At the r2SCAN+rVV10 level, Ba2Cu6P3 in P-6m2 shows a net magnetization of 0.00 μB/atom.
At the r2SCAN, for the best-conducting or the mean polarisation level, Li2Sr2Ge3 in Cmcm (remark: above a zero of ε1 at 1.23 eV that is too damped to count) shows a first plasmon energy Ep (best-conducting or mean polarisation) of 12.93 eV.
At the r²SCAN level, CaZn7O8 in P3m1 shows an electronic contribution to the dielectric constant of 4.16, a minimum optical phonon frequency at q = 0 of 84 cm⁻¹, a wavenumber of the highest vibrational mode at the Brillouin zone center with TO–LO splitting of 586 cm⁻¹ and a mean polar phonon frequency of 378 cm⁻¹.
At the r²SCAN level, the (111) surface plane of Y3HgS in Pnma shows a workfunction of 2.97 eV.
According to r²SCAN, LaMg3Rh in P21/m has a bulk modulus B0 of 48 GPa.
At the PBEsol, with the gap widened to HSE06's level, NaInCl4 in P2/c (carriers: electrons) shows a high-frequency dielectric constant with the band gap corrected to the HSE06 value of 2.9 and a static dielectric constant with the band gap corrected to the HSE06 value of 7.2.
At the r²SCAN level, the (112) surface plane of cristobalite-type boron orthophosphate shows a surface formation energy of 0.92 J/m2.
At the HSE06 level, EuLu2O4 in Pnma shows a computed minimum direct band gap of 2.06 eV and a computed SOC-corrected band gap of 1.90 eV.
Experiment gives CaSiO3 (P21/c) a density of 2.915 g/cm³ (parawollastonite, 298 K). According to r²SCAN, parawollastonite (CaSiO3) in P21/c has a ρ of 2.91 g/cm³, an energy above the lowest-energy combination of other phases of -28 meV per atom and a cohesive energy of the solid of 6.33 eV/atom.
According to r2SCAN+rVV10, the (103) surface of AgZn2AlSe4 in I-4 has a surface formation energy of 0.60 J/m2.
According to r2SCAN+U, SrNi2(PO4)2 in P-1 has a net magnetization of 0.00 μB/atom.
At the DD-RSH-CAM level, NdCuO2 in R-3m (remark: 4f levels left out) shows a computed minimum direct energy gap less the fundamental gap with the dielectric-dependent range-separated hybrid DD-RSH-CAM of 0.08 eV.
At the r2SCAN+rVV10, harmonic level, SrPt2As2 in P21/c shows an ω_min at cell-doubling q-points (r2SCAN, negative if imaginary) of 31 cm⁻¹, a highest Γ-point phonon frequency without LO-TO splitting (r2SCAN) of 232 cm⁻¹, a min ω_opt(Γ) (r2SCAN, < 0 if imaginary) of 45 cm⁻¹, a mean vibrational frequency from the r²SCAN functional of 125 cm⁻¹, a vibrational zero-point energy at the r²SCAN level of 23.2 meV per atom and an ω_upper/ω_lower of the lowest phonon gap (r2SCAN+vdW, 1 for no gap) of 1.
At the HSE06 level, CuAl2AsSe2 in I-4m2 shows an ω_max(Γ) in HSE06 without LO-TO splitting of 410 cm⁻¹, a HSE06 IIR of the most intense line of 710 km/mol per formula unit, a ΣI_IR/V (all modes, HSE06) of 12.26 km/mol per Å³, a fraction of the total IR intensity in the strongest line (HSE06) of 43 % and a wavenumber of the most intense infrared band calculated with HSE06 of 353 cm⁻¹.
At the HSE06 level, Hg3BeS4 in I-42m shows an atomic volume of 22.3 Å³ per atom.
According to r²SCAN, ScInN2 in Pna21 has a computed Kane energy parameter of the lowest vertical band-to-band transition of 0.03 eV.
According to r2SCAN+rVV10, the (100) surface plane of CsSbSe2 in P2_1/c has a surface formation energy of 0.20 J/m2.
At the r2SCAN+rVV10 level, BaZn2O3 in Cmc2_1 shows an atomic volume of 14.7 Å³ per atom.
At the r2SCAN, of the electrons alone, at long wavelengths level, Pb7SnTe8 in Fm-3m shows a double refraction of 0.000 and a refractive index of 5.047.
At the r2SCAN+U+rVV10 level, Na2NiO2 in Cmc2_1 shows a computed minimum direct band gap of 2.69 eV.
At the r²SCAN level, HfFeGe in P-62m shows a ρ of 10.93 g/cm³, an energy above the lowest-energy combination of other phases of 20 meV per atom, a cohesive energy of the solid of 5.54 eV/atom and a total density of states (TDOS) at EF of 0.43 per eV per atom.
According to r2SCAN with independent particles and HSE06's gap, Na2TeO3 in P21/c (gap: HSE06, wavelength: 589, thickness: 500) has a spread in the absorption edge across light polarizations of 0.19 eV, an α at λ = 589 nm of 0.00 per μm, a maximum theoretical power conversion efficiency (PCE) of a solar absorber layer 500 nm thick of 0.0 %, an ε∞ (IPA) of 3.45 and an Abbe's number of 24.0.
According to r2SCAN+rVV10, La3AgSnSe7 in P6_3 has a LTC in the direction of easiest heat flow at 300 K from the phonon Boltzmann equation at the r2SCAN level of 1.44 W/(m K).
According to r²SCAN, HgGeTeO6 in P312 has a ρ of 7.40 g/cm³, an energy above the lowest-energy combination of other phases of -18 meV per atom and a cohesive energy of the solid of 3.80 eV/atom.
According to Ziman's formula (on r2SCAN's electron-phonon coupling, with PBEsol's spin-orbit correction), Ta2V3Si in P6_3/mmc has a (1/ρ)(dρ/dT) of the phonon-limited resistivity at 300 K in r2SCAN with any SOC correction of 0.377 % per K.
At the r2SCANh level, ordered inverse spinel dizinc titanate shows an electronic contribution to the dielectric constant of 4.51, a minimum optical phonon frequency at q = 0 of 90 cm⁻¹ and a wavenumber of the highest vibrational mode at the Brillouin zone center with TO–LO splitting of 740 cm⁻¹.
At the HSE06 level, Na2MgGeTe4 in I-4 shows a computed energy gap of 1.63 eV.
According to r²SCAN, ThAgSn2 in I4/mmm has a net magnetization of 0.00 μB/atom.
According to HSE06, pyrochlore lanthanum stannate has an electronic contribution to the dielectric constant of 3.97, a minimum optical phonon frequency at q = 0 of 64 cm⁻¹ and a wavenumber of the highest vibrational mode at the Brillouin zone center with TO–LO splitting of 699 cm⁻¹.
According to r²SCAN, Rb2Sn3O7 in Pnma has a shear modulus μ of 46 GPa and an E-modulus of 118 GPa.
At the G0W0 from r2SCAN level, Ti5Tc3 in P4/mmm shows a G0W0 electron lifetime at 2 eV of 9.1 fs, a single-shot GW inelastic MFP of excited electrons at 2 eV of 2.1 nm, a single-shot GW inelastic MFP of excited electrons at 5 eV of 0.7 nm, a G0W0 hole lifetime at 2 eV of 5.1 fs and a hole IMFP at 2 eV (G0W0) of 1.1 nm.
At the HSE06 level, MgBeTe2 in I-42d shows a κL along the highest-κL direction (BTE, HSE06, 300 K) of 16.94 W/(m K) and a ΔκL/κL from natural to isotopically pure composition (HSE06, 300 K) of 14.6 %.